First-principles data

copper magnesium titanium sulfide Cu2MgTiS4 (I-42m), Vac(Mg) center / r²SCAN with HSE06 band edges (remark: further charges may be stable) / transition level above valence band (0/-2): 0.37 eV / transition level below conduction band (0/-2): 1.58 eV
ordered Cd0.75Zn0.25O (Pmn21), Cd(i) center / DD-RSH-CAM (remark: further charges may be stable) / transition level above valence band (+2/+1): 1.86 eV / transition level below conduction band (+2/+1): 0.05 eV / transition level above valence band (+1/0): 1.90 eV / transition level below conduction band (+1/0): 0.01 eV